Task: estimate the DFT-r2SCAN result for Ca3NiGa3Si2 in P-62m.
Answer: small-sphere absorption in water over the 400–700 nm range 15 μm²/μm³ and small-sphere absorption in water over the 700–1350 nm range 4.4 μm²/μm³

Task: estimate the DFT-r2SCAN result for tetragonal UAl2Si in P4/mmm.
Answer: small-sphere absorption in water over the 400–700 nm range 14 μm²/μm³ and small-sphere absorption in water over the 700–1350 nm range 4.6 μm²/μm³